First-principles data

With DFT-PBEsol, we obtain for Rb₅HBr₃F (Cm, no. 8) (in the unit cell of Cs₅HBr₃F) a lowest optical phonon at the zone centre (negative if imaginary) of -65.26 cm⁻¹, a mean electronic relative permittivity of 2.419 and a long-wavelength refractive index (mean over directions) of 1.555.
With mTASK, we obtain for CdPb₃SSe₃ (Imm2, no. 44) a mean electron effective mass of 0.35 electron masses.
With M11-L, we obtain for GaLiNiCa (R3m, no. 160) a density of states within about 0.2 eV of the Fermi level of 0.657 states/eV per atom.
Calculations on LiLa2CuO2Te2 (P-4m2) with r²SCAN+D4 yield a lowest optical phonon at the zone centre (negative if imaginary) of 64.29 cm⁻¹, a mean electronic relative permittivity of 6.927, a long-wavelength refractive index (mean over directions) of 2.632 and a birefringence (extraordinary less ordinary index) of -0.122.
Calculations on BaSrCa2O2Se2 (P3m1) with DFT-HSE06 yield a lowest optical phonon at the zone centre (negative if imaginary) of 52.25 cm⁻¹.
Calculations on SnLiCsBr₅Cl (P1, no. 1) with MACE-MPA-0+D3(BJ) (machine-learned potential) yield a shear modulus (Hill average) of 4.29 GPa, a Young's modulus (Hill average) of 11.33 GPa, a highest zone-centre vibration of the computed cell of 273.5 cm⁻¹, an energy of mixing from CsLiSnCl6 and CsLiSnBr6 in the P312 structure of 0.503 meV/atom, a Poisson's ratio (Hill average) of 0.320 and a longitudinal speed of sound in a polycrystal of 2.145 km/s.
Calculations on PbCaCl₄ (P4/mmm, no. 123) with DFT-r2SCAN yield a mean electron effective mass of 0.45 electron masses.
Calculations on Nb7Ir (I4/mmm) with PET-OMat-S (machine-learned potential) yield a shear modulus (Hill average) of 51.00 GPa, a Young's modulus (Hill average) of 140.8 GPa, an elastic constant C11 of 259.9 GPa, an elastic constant C12 of 188.0 GPa, an elastic constant C13 of 142.7 GPa and an elastic constant C33 of 295.6 GPa.
With DFT-HSE06, we obtain for GaB₂P₂Sb (P3m1, no. 156) a computed smallest direct gap of 1.175 eV.
With r²SCAN+rVV10, we obtain for Sn₂Pb₂S₃Te (Amm2, no. 38) a formation energy of -0.56 eV per atom.
With r²SCAN+D3(BJ), we obtain for BiGaSe (P2₁/m, no. 11) a hole mass (harmonic mean over directions) of 0.142 m_e.
Calculations on rhombohedral BiBa₂SbO₆ (in the unit cell of Sr₂BiSbO₆) with HSE06+BSE yield a refractive index at 589 nm with excitons of 2.373.